Calculated properties

the aqueous cleavage of the Si-As bond of Si(OH)3-AsH2 (a cluster model of arsenic-doped silicon) by HF2⁻, 3 further explicit waters, etchant at 1 mol/L, associative path | PBE0-D3(BJ)/SMD//B3LYP-D4 (remark: this method missed its lab check) | Gibbs free energy of the second intermediate (bond cleaved, new group on the central atom) relative to the separated reactants at 25 °C 8.4 kJ/mol | Gibbs free energy change at 25 °C from the isolated reactants to the third transition state (transfer of hydrogen) 8.7 kJ/mol